First-principles data

w-Zn0.67Mg0.33O with 4.17% Sc and 2.08% compensating vacancies on the cation sublattice, stress-free, Zn29Mg16Sc2O48 SQS supercell, one configuration / r²SCAN+rVV10 / mean net Bader charge of Zn 1.28 e / mean net Bader charge of Mg 1.74 e / mean net Bader charge of Sc 2.04 e / mean net Bader charge of O -1.44 e
zinc blende ZnO co-doped with 4.17% Li and 4.17% Ga on the cation sites, stress-free, Zn44Li2Ga2O48 SQS supercell, one configuration / r²SCAN+rVV10 / mean net Bader charge of Zn 1.28 e / mean net Bader charge of Ga 1.90 e / mean net Bader charge of Li 0.89 e / mean net Bader charge of O -1.29 e
zincblende ZnO with 33.3% Cd cation substitution, stress-free, Zn32Cd16O48 SQS supercell, one configuration / r²SCAN+rVV10 / mean net Bader charge of Zn 1.28 e / mean net Bader charge of Cd 1.20 e / mean net Bader charge of O -1.25 e
polar orthorhombic Hf0.5Zr0.5O2 (space group 29) with cation-site Zn at 3.12% and compensating O vacancies on 1.56% of the O sublattice, (001) film, εxx = εyy = +2%, single SQS cell (Zr16Hf15ZnO63) / r²SCAN+rVV10 / mean net Bader charge of Zn 1.36 e / mean net Bader charge of Hf 2.73 e / mean net Bader charge of Zr 2.69 e / mean net Bader charge of O -1.36 e
wurtzite polymorph of ZnO, (0001) thin film under -2% biaxial strain / r²SCAN+rVV10 / mean net Bader charge of Zn 1.29 e / mean net Bader charge of O -1.29 e
charge-compensated Zn-doped tetragonal HfO2 (P42/nmc) with Zn on 9.38% of cation sites and vacancies on 4.69% of O sites, stress-free, Hf29Zn3O61 SQS supercell, one configuration / r²SCAN+rVV10 (remark: the tetragonal cell is distorted, and is tetragonal only on average) / mean net Bader charge of Zn 1.36 e / mean net Bader charge of Hf 2.73 e / mean net Bader charge of O -1.36 e
wurtzite ZnO with Li on 8.33% of the cation sites and Al on 8.33% of the cation sites, stress-free, one quasi-random Zn40Li4Al4O48 cell / r²SCAN+rVV10 / mean net Bader charge of Zn 1.29 e / mean net Bader charge of Li 0.89 e / mean net Bader charge of Al 2.56 e / mean net Bader charge of O -1.36 e
Cd-substituted wurtzite ZnS (25% cation-site substitution), stress-free, Zn36Cd12S48 SQS supercell, one configuration / r²SCAN+rVV10 / mean net Bader charge of Zn 0.97 e / mean net Bader charge of Cd 0.93 e / mean net Bader charge of S -0.96 e